DFT results

Within DFT (r2SCAN), a (100)-oriented surface of SrAu3Si2 (space group No. 12) (t_film = 7.3 Å) is found to have a density of states N(E) averaged over approximately EF ± 0.2 eV of 0.347 states/eV per atom.

A (010)-oriented surface of CoFe2Se4 (space group No. 12) (t_film = 8.7 Å) was studied in DFT (PBEsol), where its density of states N(E) averaged over approximately EF ± 0.2 eV equals 0.781 states/eV per atom, its electron spin polarization in an energy window around EF equals -33.94 % and its maximum local spin moment equals 1.674 Bohr magnetons.

TaCo2Ni (space group No. 119) was studied in DFT (PBEsol), where its density of states N(E) averaged over approximately EF ± 0.2 eV equals 0.818 states/eV per atom, its average Fermi velocity equals 2.313 10⁵ m/s, its electron spin polarization in an energy window around EF equals -45.86 %, its Hill shear modulus equals 116.9 GPa, its Young's modulus (Voigt–Reuss–Hill average) equals 303.6 GPa and its c11 equals 342.6 GPa.

The (11-20) surface of IrPd5 (space group P-6m2) (8.2 Å film) was studied in vdW-DF3-opt2, where its density of states N(E) averaged over approximately EF ± 0.2 eV equals 1.999 states/eV per atom.

Within r²SCAN+D3(BJ), a (10-10)-oriented surface of Zr2Ga (space group No. 194) (t_film = 8.3 Å) (remark: doubtful) is found to have a density of states N(E) averaged over approximately EF ± 0.2 eV of 1.263 states/eV per atom.

Within hybrid DFT (HSE06), a (100)-oriented surface of TiNbMo4 (space group No. 65) (t_film = 8.9 Å) is found to have a density of states N(E) averaged over approximately EF ± 0.2 eV of 0.678 states/eV per atom.

A (10-10)-oriented surface of Zr2NiP2 (space group No. 194) (t_film = 13.0 Å) was studied in DFT (PBEsol), where its density of states N(E) averaged over approximately EF ± 0.2 eV equals 0.356 states/eV per atom.

Within DFT (PBEsol), a (100)-oriented surface of Pd4Au4Ag (space group No. 139) (t_film = 12.7 Å) is found to have a density of states N(E) averaged over approximately EF ± 0.2 eV of 0.747 states/eV per atom.

Within HSE12s, a (001)-oriented surface of ZrGa2Al3 (space group No. 15) (t_film = 3.9 Å) is found to have a density of states N(E) averaged over approximately EF ± 0.2 eV of 0.360 states/eV per atom.

Within HSEsol, the (100) surface of HfZrMo (space group I4mm) (8.4 Å film) is found to have a density of states N(E) averaged over approximately EF ± 0.2 eV of 0.883 states/eV per atom.

Within HSE12, a (10-10)-cut slab of VMoSi (thickness ≈ 12 Å, indices referred to the ordered cell, Hf substituted for the outermost V) is found to have a density of states N(E) averaged over approximately EF ± 0.2 eV of 0.249 states/eV per atom.

Within hybrid DFT (HSE06), a (11-20)-cut slab of YbHg2 (about 10 Å thick, with gold in place of the outermost mercury) (remark: doubtful) is found to have a density of states N(E) averaged over approximately EF ± 0.2 eV of 0.394 states/eV per atom.

Au9Sn (space group C2/m) was studied in DFT (r2SCAN), where its density of states N(E) averaged over approximately EF ± 0.2 eV equals 0.288 states/eV per atom.

A (10-10)-cut slab of Sc3As2S (approx. thickness: 10 Å, orientation: {211} (parent cubic basis), substitution: Bi for outermost Sc) was studied in DFT (LDA), where its density of states N(E) averaged over approximately EF ± 0.2 eV equals 0.273 states/eV per atom.

Within DFT (PBEsol), a (001)-oriented surface of Pd3AuSn (space group No. 15) (t_film = 6.9 Å) is found to have a density of states N(E) averaged over approximately EF ± 0.2 eV of 0.490 states/eV per atom.

MgLaIr2Ge2 (space group No. 164) was studied in hybrid DFT (HSE06), where its density of states N(E) averaged over approximately EF ± 0.2 eV equals 0.551 states/eV per atom.

A (100)-oriented surface of BaZnBiSb (space group No. 139) (t_film = 9.1 Å) was studied in HISS, where its density of states N(E) averaged over approximately EF ± 0.2 eV equals 0.161 states/eV per atom.

Within MVS, a (100)-oriented surface of Ta4Co5 (space group No. 139) (t_film = 12.0 Å) is found to have a density of states N(E) averaged over approximately EF ± 0.2 eV of 0.859 states/eV per atom.

Within AM05, Ta2Co2Al (space group P4/mbm) is found to have a density of states N(E) averaged over approximately EF ± 0.2 eV of 0.617 states/eV per atom.

The (010) surface of ZrCoGe (space group Pnma) (7.8 Å film) was studied in DFT (PBEsol), where its density of states N(E) averaged over approximately EF ± 0.2 eV equals 0.877 states/eV per atom.

Within rev-vdW-DF2, ordered Ta0.5Nb0.5NiAl2 (space group No. 8) is found to have a density of states N(E) averaged over approximately EF ± 0.2 eV of 0.750 states/eV per atom.

A (001)-oriented surface of AgCu3 (space group No. 74) (t_film = 7.4 Å) was studied in mBEEF (remark: doubtful), where its density of states N(E) averaged over approximately EF ± 0.2 eV equals 0.380 states/eV per atom.

The (11-20) surface of Ru2RhCoAl4 (space group R3m) (6.2 Å film) was studied in DFT (r2SCAN), where its density of states N(E) averaged over approximately EF ± 0.2 eV equals 0.659 states/eV per atom.

Within hybrid DFT (HSE06), a (10-11)-oriented surface of AlB2-type ScB2 (space group No. 191) (t_film = 17.1 Å) is found to have a density of states N(E) averaged over approximately EF ± 0.2 eV of 0.217 states/eV per atom.

Within hybrid DFT (HSE06), ZrCuGa (space group No. 187) is found to have a density of states N(E) averaged over approximately EF ± 0.2 eV of 0.205 states/eV per atom.

Within DFT (PBEsol), a (10-10)-oriented surface of Mg6La2Ge3 (space group No. 189) (t_film = 7.1 Å) (remark: doubtful) is found to have a density of states N(E) averaged over approximately EF ± 0.2 eV of 0.376 states/eV per atom.

Within DFT (r2SCAN), a (10-10)-oriented surface of ZrRuAl (space group No. 189) (t_film = 8.4 Å) (remark: doubtful) is found to have a density of states N(E) averaged over approximately EF ± 0.2 eV of 0.403 states/eV per atom.

Within DFT (PBEsol), a (001)-oriented surface of ZrTaSi (space group No. 139) (t_film = 7.3 Å) (remark: doubtful) is found to have a density of states N(E) averaged over approximately EF ± 0.2 eV of 0.629 states/eV per atom.

Within hybrid DFT (HSE06), the (11-20) surface of Ba2ZnAl (space group R3m) (4.5 Å film) (remark: doubtful) is found to have a density of states N(E) averaged over approximately EF ± 0.2 eV of 0.844 states/eV per atom.

A sheet of NbSn2S6 (space group P-31m) (3 layers) was studied in HSE06+D3(BJ), where its density of states N(E) averaged over approximately EF ± 0.2 eV equals 0.168 states/eV per atom.

A (010) film of Mg5Rh6Bi (about 13 Å thick ({110} on the underlying cubic axes), with Li for the outermost Mg) was studied in DFT (r2SCAN), where its density of states N(E) averaged over approximately EF ± 0.2 eV equals 0.598 states/eV per atom.

Within DFT (PBEsol), a (11-20)-oriented surface of CoNiCu6 (space group No. 160) (t_film = 3.7 Å) is found to have a density of states N(E) averaged over approximately EF ± 0.2 eV of 0.664 states/eV per atom, an electron spin polarization in an energy window around EF of -53.05 % and a maximum local spin moment of 1.905 Bohr magnetons.